At the PBE+D3(BJ) level, Ge2AsP in Cm shows a ΔE_f of -0.02 eV atom⁻¹.

At the DFT-r2SCAN level, CoCu2(110) in I4/mmm (3.5 Å film) shows a total magnetic moment per atom of 0.63 μB/atom.

According to DFT-r2SCAN, the (100) surface of Li3PS2Se2 in P-421m (15.4 Å film) has a theoretical band gap of 2.15 eV.

At the HSE06@PBE level, Ga2AlPAs2(11-20) in P3m1 (8.0 Å film) shows an ionisation energy of 5.64 eV.

According to DFT (LDA), Al3InN2P2 in R3m has a density of states N(E) averaged over approximately E_F ± 0.4 eV of 0.091 states/eV per atom and a mixing energy relative to Al2NP and In2NP in the R3m structure of 9.866 meV/atom.

According to DFT-PBE, substitutional O on the N site (site 3 of 3) in Zr6CN3 in R3 (1 in 9) has a substitutional energy of -1.97 eV.

According to DFT-PBE, In4AlN2Sb3(11-20) in R3m (6.2 Å film) has an ionisation energy of 4.56 eV.

At the DFT-PBEsol level, CoAl3(111) in Pm-3m (6.5 Å film) shows a surface energy of 1.05 J m⁻².

According to PBE+D3, antifluorite K2S (remark: doubtful: it includes the strain energy of another functional's geometry) has a ΔE_f of -1.15 eV atom⁻¹. In experiments on it, the formation enthalpy is -91 kcal/mol, or -1.32 eV/atom (298 K).

At the PET-OMAD-S (machine-learned potential) level, CsLiS in P63/mmc shows a ΔE_f of -1.17 eV atom⁻¹.

At the r²SCAN+D3(BJ) level, a neutral In-on-Se antisite (site 2 of 2) in gamma-InSe in R3m (28-atom cell) shows a mean outward relaxation of the nearest neighbours around the defect of -0.201 Å and a largest displacement magnitude among host-lattice atoms of 0.202 Å.

According to DFT-PBEsol, AgCuI2 in P3m1 has a theoretical largest energy gap near the Fermi level of 1.022 eV and a theoretical occupied-unoccupied gap of 1.022 eV.

At the PET-OMat-S (machine-learned potential) level, NiRu in P4/mmm shows a ΔE_f of 0.17 eV atom⁻¹.

At the PET-MAD-S 1.6 (machine-learned potential) level, Cs2RbI3(110) in I4/mmm (11.3 Å film) shows a surface energy of 0.10 J m⁻².

According to DFT-PBEsol, ScGaN2(10-10) in R-3m (4.5 Å film) has a surface energy of 2.34 J m⁻².

According to DFT-PBEsol, the (11-20) surface of Zn4SSe2Te in P3m1 (8.0 Å film) has a surface energy of 0.28 J m⁻².